According to PBE, HfTiNb2N4 (Pmm2) has a near-Fermi-level density of states (DOS, window half-width ≈ 0.2 eV) of 0.432 states/eV per atom.